DD-PBE0 on HSE06 geometries predicts that Sb on Hf's site in HfZrO4 [Pc] (polar orthorhombic phase, Hf and Zr in alternate (001) planes, charge -2, spin 1/2, about C1 symmetry, nucleus: Sb with 5 O at 2.04 to 2.45 Å, part of the defect, 3.32 Å from the atom with the most spin) (remark: this charge is never the stable one; a lower, rearranged state exists) has a quadrupole coupling eQVzz/h of ¹²¹Sb of 224 MHz and a net spin on the atom (in its Voronoi cell) of 0.056 electrons.

HSE06 gives Sb_N in β-trisilicon tetranitride (charge +1, spin 1/2, on the N site with 3 Si at a mean 1.74 Å, about Cs symmetry, nucleus: Sb with 3 Si at 2.41 to 2.61 Å and 2 N at 2.69 Å, part of the defect and with the most spin) (remark: this charge is never the stable one) a quadrupole coupling eQVzz/h of ¹²¹Sb of -421 MHz, a field-gradient asymmetry η of 0.33, a net spin on the atom (in its Voronoi cell) of 0.362 electrons, a net s spin on the atom (in its PAW sphere) of 0.007 electrons, a net p spin on the atom (in its PAW sphere) of 0.266 electrons and a net d spin on the atom (in its PAW sphere) of 0.010 electrons.

r2SCAN on HSE06 geometries predicts that Sb on Si's site next to interstitial N in diamond cubic Si [Fd-3m] (charge +1, spin 1/2, about Cs symmetry, nucleus: Sb with 4 Si at 2.57 to 2.67 Å, part of the defect, 3.32 Å from the atom with the most spin) (remark: sensitive to the k-mesh) has a quadrupole coupling eQVzz/h of ¹²¹Sb of -126 MHz and a net spin on the atom (in its Voronoi cell) of 0.035 electrons.